Simulation summary

We ran r2SCAN on the Ba-Ag-Sn compound Ba6Ag5Sn [Immm, #71] and found that its plasma energy ħω_p is 2.76 eV, its rms Fermi velocity ⟨v_F²⟩^(1/2) is 3.69 ×10⁵ m/s, its ρ0λ product is 25.6 ×10⁻¹⁶ Ω m², its ωp,min is 2.44 eV, its largest principal plasma frequency is 3.06 eV and its ρ0λ along the best axis is 21.5 ×10⁻¹⁶ Ω m². We ran r2SCAN on the Zr-Pd-Pt compound ZrPd2Pt5 [I4/mmm, #139] and found that its plasma energy ħω_p is 3.89 eV, its rms Fermi velocity ⟨v_F²⟩^(1/2) is 2.85 ×10⁵ m/s, its ρ0λ product is 12.2 ×10⁻¹⁶ Ω m², its ωp,min is 2.82 eV, its largest principal plasma frequency is 4.33 eV and its ρ0λ along the best axis is 10.2 ×10⁻¹⁶ Ω m².